Y$_5$B in Cmcm was studied in DFT-r2SCAN, where its formation energy per atom equals -0.13 eV atom⁻¹. Within DFT-r2SCAN, VMo$_2$N$_4$ in P2$_1$2$_1$2 is found to have a computed band gap of 0.30 eV. Within DFT-r2SCAN, VRhGa$_2$ in Imma is found to have a formation energy per atom of -0.51 eV atom⁻¹. Within r²SCAN+rVV10, ZnCr$_2$ZrSe$_6$ in P$\bar{3}$m1 is found to have a computed band gap of 0.31 eV.